First-principles data

Within PET-OMat-S (machine-learned potential), orthorhombic HfVN2 (001) (Pmmn) (thickness t = 10.2 Å) is found to have a surface energy per unit area of 1.7 J m-2. Within DFT-PBEsol, the (010) surface of InAlN2 (Pna21) (13.3 Å film) is found to have a surface energy per unit area of 1.9 J m-2. Within MACE-MPA-0 (machine-learned potential), tetragonal MgSc2Ga2 (100) (P4/mbm) (thickness t = 3.6 Å) is found to have a surface energy per unit area of 1.3 J m-2. Within SCAN, rhombohedral ordered ZnSe0.8Te0.2 (11-20) (R3m) (thickness t = 6.0 Å) (remark: doubtful: it includes the strain energy of another functional's geometry) is found to have a surface energy per unit area of 0.4 J m-2.